DFT results

InAlP2 in Pm, Cd substituting for In (site 3 of 3), 1 in 6 by PBEsol → substitution energy E_sub 1.0 eV
TiPt4Se5Te5 in P3m1, S atom occupying a Te lattice site (site 2 of 5), substitution level 1/15 by HSE06+D3(BJ) → substitution energy E_sub -0.1 eV